Simulation summary

A surface Cu atom (bonded to H and 9 Cu, and to Si of the adsorbate; 0.1 Å above the adsorbate-free surface's top heavy atom; one of 2 alike) beside intact adsorbed SiH4 on bare Cu(111) surface (at a coverage of 1.14/nm²) was studied in PBEsol ΔSCF on r²SCAN+rVV10 geometries (remark: its lab check passed, but had no case like this), where its binding energy E_b of the copper 2p3/2 level with respect to the Fermi energy after calibration to one experimental line equals 933.35 eV and its XPS chemical shift of Cu 2p3/2 from the substrate component equals 0.54 eV.